Computed values

* RhMnP (P-62m, #189): DFT-r2SCAN mean on-site interatomic force constant (IFC) for Mn 101 N/m, mean on-site interatomic force constant (IFC) for Rh 166 N/m, mean on-site interatomic force constant (IFC) for P 176 N/m
* ZrHf2N4 (Cmcm, #63): DFT-r2SCAN mean on-site interatomic force constant (IFC) for Hf 305 N/m, mean on-site interatomic force constant (IFC) for Zr 252 N/m, mean on-site interatomic force constant (IFC) for N 227 N/m
* MoSnGaO6 (P4_2nm, #102): r2SCAN+U mean on-site interatomic force constant (IFC) for Ga 239 N/m, mean on-site interatomic force constant (IFC) for Sn 410 N/m, mean on-site interatomic force constant (IFC) for Mo 498 N/m, mean on-site interatomic force constant (IFC) for O 237 N/m
* SrIn2P2 (P63/mmc): r2SCAN+rVV10 mean on-site interatomic force constant (IFC) for Sr 80 N/m, mean on-site interatomic force constant (IFC) for In 115 N/m, mean on-site interatomic force constant (IFC) for P 128 N/m
* hexagonal perovskite Nb4Ba5O15: DFT-r2SCAN mean on-site interatomic force constant (IFC) for Ba 107 N/m, mean on-site interatomic force constant (IFC) for Nb 509 N/m, mean on-site interatomic force constant (IFC) for O 184 N/m
* SnSrB2S6 (R-3, #148): DFT-r2SCAN mean on-site interatomic force constant (IFC) for Sr 67 N/m, mean on-site interatomic force constant (IFC) for Sn 160 N/m, mean on-site interatomic force constant (IFC) for B 294 N/m, mean on-site interatomic force constant (IFC) for S 168 N/m
* florenskyite (FeTiP): DFT-r2SCAN mean on-site interatomic force constant (IFC) for Ti 174 N/m, mean on-site interatomic force constant (IFC) for Fe 172 N/m, mean on-site interatomic force constant (IFC) for P 225 N/m
* La2AgP2O (C2/m): DFT-r2SCAN mean on-site interatomic force constant (IFC) for La 134 N/m, mean on-site interatomic force constant (IFC) for Ag 92 N/m, mean on-site interatomic force constant (IFC) for P 123 N/m, mean on-site interatomic force constant (IFC) for O 105 N/m
* Ruddlesden-Popper Ni2K3F7: r2SCAN+U mean on-site interatomic force constant (IFC) for K 46 N/m, mean on-site interatomic force constant (IFC) for Ni 241 N/m, mean on-site interatomic force constant (IFC) for F 93 N/m
* Al2CoY (Cmcm, #63): DFT-r2SCAN mean on-site interatomic force constant (IFC) for Y 103 N/m, mean on-site interatomic force constant (IFC) for Co 127 N/m, mean on-site interatomic force constant (IFC) for Al 119 N/m
* Sn2MgLa (I-42m, #121): DFT-r2SCAN mean on-site interatomic force constant (IFC) for La 98 N/m, mean on-site interatomic force constant (IFC) for Mg 40 N/m, mean on-site interatomic force constant (IFC) for Sn 75 N/m
* Cr2SiO4 (chromium(II) orthosilicate) (Fddd, #70): r2SCAN+U mean on-site interatomic force constant (IFC) for Cr 205 N/m, mean on-site interatomic force constant (IFC) for Si 715 N/m, mean on-site interatomic force constant (IFC) for O 298 N/m
* C4H12N2NiO6S2 (P2_1/c, #14): r2SCAN+rVV10 mean on-site interatomic force constant (IFC) for N 794 N/m, mean on-site interatomic force constant (IFC) for H 245 N/m, mean on-site interatomic force constant (IFC) for Ni 199 N/m, mean on-site interatomic force constant (IFC) for C 802 N/m, mean on-site interatomic force constant (IFC) for O 359 N/m, mean on-site interatomic force constant (IFC) for S 1163 N/m
* ZrCa6S8 (Fm-3m, #225): DFT-r2SCAN mean on-site interatomic force constant (IFC) for Ca 90 N/m, mean on-site interatomic force constant (IFC) for Zr 166 N/m, mean on-site interatomic force constant (IFC) for S 102 N/m
* NiHoSb (F-43m, #216): DFT-r2SCAN mean on-site interatomic force constant (IFC) for Ho 152 N/m, mean on-site interatomic force constant (IFC) for Ni 93 N/m, mean on-site interatomic force constant (IFC) for Sb 149 N/m
* CuNa2SbS3 (P2_1/c, #14): DFT-r2SCAN mean on-site interatomic force constant (IFC) for Na 28 N/m, mean on-site interatomic force constant (IFC) for Cu 68 N/m, mean on-site interatomic force constant (IFC) for Sb 181 N/m, mean on-site interatomic force constant (IFC) for S 105 N/m
* CuAl (Pnma): DFT-r2SCAN mean on-site interatomic force constant (IFC) for Cu 108 N/m, mean on-site interatomic force constant (IFC) for Al 115 N/m
* BaLiSb (P6_3/mmc, #194): r2SCAN+rVV10 mean on-site interatomic force constant (IFC) for Li 37 N/m, mean on-site interatomic force constant (IFC) for Ba 54 N/m, mean on-site interatomic force constant (IFC) for Sb 66 N/m
* Ba5P5I3 (C2/m): r2SCAN+rVV10 mean on-site interatomic force constant (IFC) for Ba 63 N/m, mean on-site interatomic force constant (IFC) for P 127 N/m, mean on-site interatomic force constant (IFC) for I 35 N/m
* La3Sn7 (Cmmm): DFT-r2SCAN mean on-site interatomic force constant (IFC) for La 94 N/m, mean on-site interatomic force constant (IFC) for Sn 62 N/m
* ThSm2S5 (Pnma, #62): DFT-r2SCAN mean on-site interatomic force constant (IFC) for Sm 103 N/m, mean on-site interatomic force constant (IFC) for Th 206 N/m, mean on-site interatomic force constant (IFC) for S 107 N/m
* ScBi3S6 (R-3, #148): r2SCAN+rVV10 mean on-site interatomic force constant (IFC) for Bi 96 N/m, mean on-site interatomic force constant (IFC) for Sc 126 N/m, mean on-site interatomic force constant (IFC) for S 90 N/m
* C8H10K2N2Zn (C2/c): r2SCAN+rVV10 mean on-site interatomic force constant (IFC) for K 41 N/m, mean on-site interatomic force constant (IFC) for Zn 178 N/m, mean on-site interatomic force constant (IFC) for C 675 N/m, mean on-site interatomic force constant (IFC) for N 761 N/m, mean on-site interatomic force constant (IFC) for H 249 N/m
* CuY3GeS7 (P6_3, #173): DFT-r2SCAN mean on-site interatomic force constant (IFC) for Y 112 N/m, mean on-site interatomic force constant (IFC) for Cu 111 N/m, mean on-site interatomic force constant (IFC) for Ge 273 N/m, mean on-site interatomic force constant (IFC) for S 134 N/m
* HfMnO3 (R-3, #148): r2SCAN+U mean on-site interatomic force constant (IFC) for Mn 119 N/m, mean on-site interatomic force constant (IFC) for Hf 399 N/m, mean on-site interatomic force constant (IFC) for O 192 N/m
* BCl3 (boron trichloride) (P6_3/m, #176): r2SCAN+rVV10 mean on-site interatomic force constant (IFC) for B 360 N/m, mean on-site interatomic force constant (IFC) for Cl 152 N/m
* MgCaSr2Se4 (P2/m, #10): r2SCAN+rVV10 mean on-site interatomic force constant (IFC) for Sr 87 N/m, mean on-site interatomic force constant (IFC) for Ca 86 N/m, mean on-site interatomic force constant (IFC) for Mg 38 N/m, mean on-site interatomic force constant (IFC) for Se 82 N/m
* Sn2Li5 (R-3m, #166): DFT-r2SCAN mean on-site interatomic force constant (IFC) for Li 35 N/m, mean on-site interatomic force constant (IFC) for Sn 76 N/m
* MgHfO3 (magnesium hafnate) (R-3, #148): DFT-r2SCAN mean on-site interatomic force constant (IFC) for Mg 142 N/m, mean on-site interatomic force constant (IFC) for Hf 429 N/m, mean on-site interatomic force constant (IFC) for O 212 N/m
* LaRh3B (Pm-3m): DFT-r2SCAN mean on-site interatomic force constant (IFC) for La 128 N/m, mean on-site interatomic force constant (IFC) for Rh 127 N/m, mean on-site interatomic force constant (IFC) for B 166 N/m
* In3PS3 (Pmn2_1, #31): r2SCAN+rVV10 mean on-site interatomic force constant (IFC) for In 158 N/m, mean on-site interatomic force constant (IFC) for P 183 N/m, mean on-site interatomic force constant (IFC) for S 124 N/m
* MoZnN2 (P6_3/mmc, #194): DFT-r2SCAN mean on-site interatomic force constant (IFC) for Zn 103 N/m, mean on-site interatomic force constant (IFC) for Mo 560 N/m, mean on-site interatomic force constant (IFC) for N 244 N/m